Simulation summary

## alpha-quartz silicon(IV) oxide, F-on-O substitution paired with a C-on-Si substitution (F_{O}–C_{Si}), defect charge of +1
r2SCAN results
remark: such values missed their lab check
initial-state O 1s binding-energy shift from the perfect crystal (one atom 1.7 Å from the defect's centre): 3.02 eV
initial-state O 1s binding-energy shift from the perfect crystal (one atom 1.8 Å from the defect's centre, the lower in value of 2 sorts there): 3.00 eV
initial-state O 1s binding-energy shift from the perfect crystal (one atom 1.8 Å from the defect's centre, the higher in value of 2 sorts there): 3.11 eV
initial-state Si 2p binding-energy shift from the perfect crystal (one atom 2.7 Å from the defect's centre): 0.96 eV
initial-state Si 2p binding-energy shift from the perfect crystal (one atom 3.0 Å from the defect's centre): 1.64 eV
initial-state O 1s binding-energy shift from the perfect crystal (one atom 3.2 Å from the defect's centre, the lower in value of 2 sorts there): 0.80 eV

## monoclinic HfO2 (space group P21/c), Se on O's site, charge 0, on the O site with 3 Hf at 2.04 to 2.14 Å
r2SCAN results
remark: such values missed their lab check
initial-state O 1s binding-energy shift from the perfect crystal (one atom 3.1 Å from the defect's centre): 0.16 eV
initial-state O 1s binding-energy shift from the perfect crystal (one atom 3.2 Å from the defect's centre): 0.05 eV
initial-state O 1s binding-energy shift from the perfect crystal (one atom 3.9 Å from the defect's centre): 0.20 eV
initial-state O 1s binding-energy shift from the perfect crystal (one atom 4.1 Å from the defect's centre): 0.19 eV
initial-state O 1s binding-energy shift from the perfect crystal (one atom 4.3 Å from the defect's centre): 0.30 eV
initial-state O 1s binding-energy shift from the perfect crystal (one atom 4.4 Å from the defect's centre): 0.17 eV

## InGaZnO4 (space group P2/m), Sn on In's site next to a vacancy of Ga, Ga and Zn ordered in rows, charge -2, on the In site with 6 O at 2.17 to 2.23 Å
r2SCAN results
remark: such values missed their lab check
initial-state O 1s binding-energy shift from the perfect crystal (one atom 1.0 Å from the defect's centre): -1.06 eV
initial-state O 1s binding-energy shift from the perfect crystal (one atom 2.3 Å from the defect's centre): -1.83 eV
initial-state O 1s binding-energy shift from the perfect crystal (mean over 2 atoms 2.5 Å from the defect's centre): -0.12 eV
initial-state O 1s binding-energy shift from the perfect crystal (mean over 2 atoms 3.0 Å from the defect's centre): -0.25 eV
initial-state O 1s binding-energy shift from the perfect crystal (mean over 2 atoms 3.3 Å from the defect's centre): -1.83 eV
initial-state O 1s binding-energy shift from the perfect crystal (one atom 3.8 Å from the defect's centre): -0.06 eV

## monoclinic zirconium oxide (space group P2₁/c), Al-on-Zr substitution (Al_{Zr}), defect charge of -1
r2SCAN results
remark: such values missed their lab check
initial-state O 1s binding-energy shift from the perfect crystal (mean over 3 atoms 1.9 Å from the defect's centre): -0.42 eV
initial-state O 1s binding-energy shift from the perfect crystal (one atom 2.0 Å from the defect's centre): -0.49 eV
initial-state O 1s binding-energy shift from the perfect crystal (one atom 2.1 Å from the defect's centre, the lower in value of 2 sorts there): -0.46 eV
initial-state O 1s binding-energy shift from the perfect crystal (one atom 2.1 Å from the defect's centre, the higher in value of 2 sorts there): -0.34 eV
initial-state O 1s binding-energy shift from the perfect crystal (one atom 2.8 Å from the defect's centre): -0.80 eV
initial-state O 1s binding-energy shift from the perfect crystal (one atom 3.5 Å from the defect's centre): -0.19 eV

## α-aluminium oxide, O vacancy defect paired with a Ga-on-Al substitution (Vac_{O}–Ga_{Al}), defect charge of +2
r2SCAN results
remark: such values missed their lab check
initial-state O 1s binding-energy shift from the perfect crystal (one atom 3.2 Å from the defect's centre, the higher in value of 2 sorts there): 1.17 eV
initial-state O 1s binding-energy shift from the perfect crystal (mean over 2 atoms 3.6 Å from the defect's centre): 0.93 eV
initial-state O 1s binding-energy shift from the perfect crystal (one atom 3.7 Å from the defect's centre): 1.05 eV

## HfZrO4 (space group Pc), Ga on Hf's site next to a vacancy of O, polar orthorhombic phase, Hf and Zr in alternate (001) planes, charge -1, on the O site with 2 Hf at 2.04 to 2.14 Å and 1 Zr at 2.17 Å
r2SCAN results
remark: such values missed their lab check
initial-state O 1s binding-energy shift from the perfect crystal (one atom 3.6 Å from the defect's centre): -0.62 eV

## c-indium sesquioxide, Br-on-O substitution (Br_{O}), defect charge of +1
r2SCAN results
remark: such values missed their lab check
initial-state O 1s binding-energy shift from the perfect crystal (one atom 3.4 Å from the defect's centre, the lower in value of 2 sorts there): 0.32 eV
initial-state O 1s binding-energy shift from the perfect crystal (one atom 3.4 Å from the defect's centre, the higher in value of 2 sorts there): 0.47 eV
initial-state O 1s binding-energy shift from the perfect crystal (mean over 2 atoms 3.6 Å from the defect's centre): 0.42 eV
initial-state O 1s binding-energy shift from the perfect crystal (one atom 4.4 Å from the defect's centre, the lower in value of 2 sorts there): 0.48 eV
initial-state O 1s binding-energy shift from the perfect crystal (one atom 4.4 Å from the defect's centre, the higher in value of 2 sorts there): 0.61 eV
initial-state O 1s binding-energy shift from the perfect crystal (one atom 4.6 Å from the defect's centre): 0.55 eV